Simulation summary

| Crystal | Symmetry | Case | Functional | Remark | Result |
|---|---|---|---|---|---|
| interstitial H in amorphous InGaZnO4 of low density (5.24 g/cm³) | - | mean over sites | r2SCAN | a learned potential made the glass; not checked against measurements; the RPA puts such levels lower in energy | level depth E_C − ε(+1/-1) with charge -1 limited to the hydride form -0.92 eV |
| the reaction cyclo[C(CC)CCCHCHCH]* → cyclo[C(C)CCCHCHCH]* + C* on Ru(10-15) | - | - | rev-vdW-DF2 | - | TS bond distance of the cleaving C–C bond 2.09 angstrom; absolute value of the transition-state imaginary frequency, frozen slab 341 cm^-1; Bader charge on the adsorbate in the transition state (net) -1.64 e; ΔE_ZPE‡ for the forward reaction -0.07 eV |
| quartz (SiO2) | P3221 | C–Cu complex (C_{Si}–Cu_{i}), charge +2, spin 1/2, about C1 symmetry, nucleus: C with 3 O at 1.27 to 1.30 Å, part of the defect, 3.39 Å from the atom with the most spin | r²SCAN on HSE06 geometries | - | N↑ − N↓ in the atom's Voronoi cell 0.000 electrons |
| antipolar orthorhombic (Pbca) ZrO2 with Sr on 3.12% of the cation sites and compensating vacancies on 1.56% of the O sites | - | stress-free, one quasi-random Zr31SrO63 cell | r²SCAN+rVV10 | - | mean Bader charge on Sr atoms 1.60 e; mean Bader charge on Zr atoms 2.69 e; mean Bader charge on O atoms -1.35 e |
| NiAs-type PtBi | - | r2SCAN-relaxed structure | PBEsol | - | ρ₀λ product along a (constant mean free path approximation) 8.94 ×10⁻¹⁶ Ω m²; ρ₀λ product along c (constant mean free path approximation) 12.4 ×10⁻¹⁶ Ω m²; constant-mean-free-path ρλ (harmonic mean over the three principal axes) 9.86 ×10⁻¹⁶ Ω m² |
| amorphous ternary oxide containing gallium and zinc in a mole ratio of 2 to 1 | - | H atom (of a hydroxyl; nearest O at 0.974 and 2.04 Å; its O has Ga at 1.98 Å (which has 4 O), Zn at 2.04 Å (4 O), Zn at 2.05 Å (4 O)) at an O vacancy holding two H (charge +2; as one H on metal and a hydroxyl; the missing O was bonded to 3 Ga; nearest metals Ga at 1.6 Å, Ga at 2.0 Å, Ga at 2.3 Å, Zn at 3.1 Å and Ga at 3.2 Å) | LAK on r²SCAN geometries | such values missed their lab check, which had only other elements; a learned potential made the glass | NQCC C_Q for ²H 0.270 MHz; electric-field-gradient (EFG) asymmetry η 0.03 |
| polar orthorhombic (Pca21) HfO2 with Ti on 6.25% of the cation sites | - | (001) layer strained biaxially by +2%, random alloy modelled by a single Hf30Ti2O64 SQS, no domain walls, long axis as 1 and polarization direction as 3, fluorite taken as the nonpolar reference | r²SCAN+rVV10 | not checked against measurements | effective thin-film piezoelectric coefficient d33,f (substrate-clamped, along the surface normal) -6.15 pm/V |
| V_O near the a-Al2O3/bixbyite-In2O3(001) interface | - | 2.4 Å into the bixbyite In2O3 from interface 1, at a site bonded to 4 In | TASK | one site in one model; the same calculation in HSE06 missed its lab check | effective correlation energy U (negative for negative-U behavior), charge state +1 -0.74 eV |
| gas-phase bond fission of IrO(OH) yielding Ir(OH) + O | - | - | r²SCAN-D4//ωB97X-D3(BJ) | not checked against measurements; includes a large, rough spin-orbit shift | bond dissociation energy D_0 6.09 eV |
| the reaction AlH3(N(CH3)3)* → AlH2(N(CH3)3)* + H* on Ir(111) precovered with 11.6 Al per nm² | - | 1.03 nm² cell | harmonic transition-state theory on RPBE//rev-vdW-DF2 | the surface itself rearranges; the search may have missed a lower arrangement of the layer; no saddle, as the path falls straight to the products; may be too fast, as any rise to the separated fragments isn't counted | log10 of the reactive sticking coefficient at 300 °C -0.5 |
| N in place of one Si atom 3.1 Å below the Si-terminated PtSi(011) surface | - | axes b < a < c, N relaxes off the site | BEEF-vdW on rescaled rev-vdW-DF2 geometries | the same calculation in rev-vdW-DF2 missed its lab check on pure metals; a host atom moved far off its site; metastable, as the impurity lies lower away from the site; reference state: a whole plane shifted sideways, so it may depend on the slab's size | seg. energy (ref. like site at depth 5.1 Å, negative favors this site) 0.01 eV |
| amorphous In-Ga-Zn oxide (In:Ga:Zn = 1:1:4) | - | O atom (bonded to 2 Ga and 2 Zn at 1.87 to 2.08 Å), defect-free, quenched sample 4 | r²SCAN with semicore states | such values missed their lab check; a learned potential made the glass | ¹⁷O C_Q -2.60 MHz |
| Si(111), with one Br on each top Si atom | - | etch step (*Si)3SiBr + H2O(g) → (*Si)2SiBr(OH) + *SiH (H2O breaking the Si-Si back bond), 1.15 nm² cell | r²SCAN+rVV10 | - | d(Si–O) of the new bond in the product 1.69 angstrom; d(Si–H) of the new bond in the product 1.54 angstrom |
| B + Fe system (two neutral atoms in free space) | - | lowest-lying state found, unrestricted orbitals | scalar-relativistic r²SCAN | - | number of unpaired electrons (n_α − n_β) at r = 0.8 Å 1; number of unpaired electrons (n_α − n_β) at r = 0.9 Å 1; number of unpaired electrons (n_α − n_β) at r = 1 Å 1; number of unpaired electrons (n_α − n_β) at r = 1.1 Å 1; number of unpaired electrons (n_α − n_β) at r = 1.2 Å 1; number of unpaired electrons (n_α − n_β) at r = 1.3 Å 1 |
| atomic Cl adsorbed on Si-terminated TiSi(210) (axes b < c < a) | - | - | rev-vdW-DF2 | this method missed its lab check | binding energy to the surface (negative if bound) -3.74 eV; reaction energy of formation from gaseous HCl and gaseous H2 -1.46 eV |
| Ga2O3 (amorphous) | - | O atom (neighbours Ga at 1.87 Å (which has 4 O), Ga at 1.91 Å (4 O), Ga at 1.93 Å (5 O); 2.3 Å from the defect) at an O vacancy (charge +2; the missing O was bonded to 3 Ga; nearest metals Ga at 2.0 Å, Ga at 2.1 Å, Ga at 2.7 Å, Ga at 3.0 Å and Ga at 3.0 Å) | LAK with a full core hole on r²SCAN geometries | such values missed their lab check; a learned potential made the glass | O K-edge onset energy relative to that of the same atom in the defect-free cell 0.45 eV; O K-edge XAS spectral centroid relative to that of the same atom in the absence of the defect 0.11 eV |
| oxygen vacancy (V_O) in the vicinity of the β-Ga2O3(-201)/amorphous Al2O3 interface | - | layer: amorphous Al2O3, distance from interface 2: 3.4 Å, bonded atoms: 3 Al | HSE06 | one site in one model; one charge is only metastable; a nearby site is lower; a lower state of another sort isn't counted; a lower structure may be missing; this method missed its lab check | (+2/+1) trap energy level above the β-Ga2O3 valence band (E_T − E_V) 4.71 eV; transition level below conduction band of β-Ga2O3 (+2/+1) -0.51 eV; E_t − E_v (+2/+1), a-Al2O3 3.99 eV; CTL (+2/+1) depth below the a-Al2O3 CBM 1.45 eV; (+2/0) trap energy level above the β-Ga2O3 valence band (E_T − E_V) 4.23 eV; transition level below conduction band of β-Ga2O3 (+2/0) -0.04 eV |
| near-interfacial V_O defect with one H atom added, a-Al2O3 on a-In3GaZn2O8 | - | 6.7 angstroms inside the In3GaZn2O8 (amorphous) from interface 2 | HISS | one site in one model; the defect moves or rebonds away from this site; a lower structure may be missing; the passivant doesn't stay bonded at the defect; includes a wider rearrangement of the stack; not checked against measurements | binding energy E_b referenced to an isolated H atom, positive for a bound state, for the Fermi level at the valence band maximum of amorphous In3GaZn2O8 5.55 eV; energy released on binding a free H atom, with the Fermi level at mid-gap of amorphous In3GaZn2O8 3.96 eV; H binding energy with E_F at the conduction band edge of a-In3GaZn2O8 (free-atom reference, positive = bound) 2.36 eV |
| gas-phase dissociative electron attachment e⁻ + NbO(OMe)2 → NbO(OMe) + OCH3⁻ | - | - | PBE0-D3(BJ)//ωB97X-D3(BJ) | not checked against measurements | thermodynamic threshold (T = 0 K) 3.32 eV |
| Pd + Hf system (two neutral atoms in free space) | - | lowest-energy state found, zero impact parameter, as a function of c.m. collision energy | scalar-relativistic CCSD(T) | not checked against measurements; lacks spin-orbit coupling, which matters here; less sure, as one determinant describes the pair poorly | r_min(E = 100 eV) 1.162 angstrom |
| β-Si3N4(0001) bearing 6.0 NH2 groups and 6.0 NH groups per nm² | - | reaction N-SiH2(NHtBu)* + NH3 → N-SiH2(NH2)* + tBuNH2 (co-reactant's ligand exchange; following N-H* + SiH2(NHtBu)2 → N-SiH2(NHtBu)* + tBuNH2; the grafted Si is bonded to one NH of the surface), 1.50 nm² supercell | transition-state theory on ωB97M-V//r²SCAN+rVV10 | r2SCAN+rVV10 missed its lab check on barriers | log10(rate/s⁻¹) per free site from the gas at 1 Torr, 100 °C -14.3; log10(rate/s⁻¹) per free site from the gas at 1 Torr, 200 °C -11.0; log10(rate/s⁻¹) per free site from the gas at 1 Torr, 300 °C -8.7; log10(rate/s⁻¹) per free site from the gas at 1 Torr, 400 °C -7.2; log10(k/s⁻¹) from the adsorbed state at 100 °C -8.6; log10(k/s⁻¹) from the adsorbed state at 200 °C -4.4 |
| gaseous RhCp(cod) | - | name: (1,5-cyclooctadiene)(cyclopentadienyl)rhodium | ωB97M-V//ωB97X-D3(BJ) | - | cation energy change on optimisation from the neutral molecule's geometry -0.56 eV |
| reaction Ni(CH2CHCH)(Cp)* → Ni(Cp)* + CH2CHCH* on Si-terminated NiSi2(111) | - | - | optB88-vdW//rev-vdW-DF2 | this method puts whole depositions too far uphill | ΔE of reaction with adsorbates at infinite separation -0.55 eV |
| reaction 12 Al(CH3)2Cl(g) + ScI3(g) → Al3Sc(s) + 6 Al(CH3)Cl2(g) + 3 AlI(g) + 18 CH3(g) | - | - | ωB97M-V with measured sublimation enthalpies and rev-vdW-DF2's formation energy of the solid | this method missed its lab check | ΔH(298 K) of reaction 36.09 eV |
| o-HfO2 | Pca21 | missing O atom (v_{O}), charge -1, spin 1/2, on the O site with 4 Hf at a mean 2.18 Å, about C1 symmetry, nucleus: O with 3 Hf at 2.01 to 2.18 Å, 2.18 Å from the atom with the most spin | HSE06 | the electron may be partly the host's own | isotropic part of the ¹⁷O hyperfine tensor -14.0 MHz; anisotropic ¹⁷O hyperfine coupling constant b (A∥ = a + 2b) -3.84 MHz; electric quadrupole interaction constant eQV_zz/h of O-17 1.95 MHz; EFG asymmetry (V_xx − V_yy)/V_zz 0.49; N↑ − N↓ in the atom's Voronoi cell 0.056 electrons; spin-up minus spin-down s occupation in the atom's PAW sphere 0.002 electrons |
| Pd6 cluster on Cu(100) | - | lowest-energy structure found, unreacted with the surface | RPBE | the same calculation in r2SCAN+rVV10 missed its lab check; a larger cell may hold a lower, longer shape; this method wrongly makes the bulk metal magnetic | excess energy per atom relative to the bulk metal 0.03 eV |
| HF on fluorinated wurtzite ZnO(10-10) with 11.9 F/nm² | - | associative (non-dissociative) adsorption at 0.75 nm⁻² | RPA+rSE@PBEsol//r²SCAN+rVV10 | not checked against measurements; the surface is metastable, as it has a lower form; at best metastable, as a reacted form is lower in r2SCAN+rVV10 | ΔE_ads (negative means binding) -0.52 eV |
| V_O defect in the Ti3AlC(001)–a-HfO2–Ti3AlC(001) sandwich | - | 2.1 Å from the outermost electrode layer at interface 2, site with 2 Hf + 1 Ti nearest neighbours, areal density 7.2×10¹³ cm⁻² | LAK | one site in one model; not checked against measurements | defect formation energy at the electrode Fermi level, referenced to O2 molecules 5.77 eV; O scavenging energy, site to electrode interstitial (negative if favorable) 1.71 eV; O scavenging energy with this site's O substituting at an already empty C site in the electrode (negative = energy gain) 0.32 eV; energy to move O from this site to the nearer interface (negative if favorable) 0.32 eV |
| MoSi2 | I4/mmm | unsupported (110) film with a thickness of 1.36 nm, made, 6 monolayers, 300 K, transport along [1-1-1], projected onto atomic spheres | r2SCAN | - | layer-resolved ballistic conductance fraction (layer 1 from the top, mixed Mo–Si plane) 39.0 %; layer-resolved ballistic conductance fraction (layer 2 from the top, mixed Mo–Si plane) 5.8 %; layer-resolved ballistic conductance fraction (layer 3 from the top, mixed Mo–Si plane) 5.2 %; layer-resolved ballistic conductance fraction (layer 4 from the top, mixed Mo–Si plane) 5.2 %; layer-resolved ballistic conductance fraction (layer 5 from the top, mixed Mo–Si plane) 5.7 %; layer-resolved ballistic conductance fraction (layer 6 from the top, mixed Mo–Si plane) 39.0 % |
| a-SiCN:H (39 at.% H, Si36N22C28H54) | - | reaction Si-H + CH3OH → Si-OCH3 + H2 of one molecule with one Si-H bond, at the bond with the lowest-energy activated complex found | r²SCAN+rVV10 | barely checked against measurements; the glass is a bond-switching model; probably about 0.2 eV too low, to judge by coupled cluster on molecules | E_TS − E(lowest state of the molecule beside the bond) 1.47 eV |
| interstitial-type H defect in an electrode/dielectric/electrode stack of W(110) and amorphous Al2O3 | - | 1.1 Å from the outermost atomic plane of the electrode at interface 1, 8.8×10¹³ cm⁻² | PBEsol | one site in one model | defect-induced gain in Bader electrons of the electrode -0.32; Bader partial charge of H -0.43 e |
| the gas-phase reaction Mo(C4H6)(CO)4 → Mo(C4H6)(CO)3 + CO | - | C4H6: butadiene | PBE0-D3(BJ) | - | reactant Mo-C distance to the leaving group 2.048 angstrom; cumulative Wiberg-Mayer bond order of the leaving ligand to the remaining fragment 0.75; compliance-based force constant of the bond that breaks 206 N/m; q_Bader(leaving ligand) in the reactant -0.22 e; vertical electronic dissociation energy (unrelaxed fragments) 177 kJ/mol |